monoclinic BaRh2Si2 (space group P21/c), (110) facet
functional: RPBE
adsorption energy of H by RPBE: -0.35 eV
adsorption energy of CO by RPBE: -1.582 eV
adsorption energy of H less that of CO by RPBE: 1.23 eV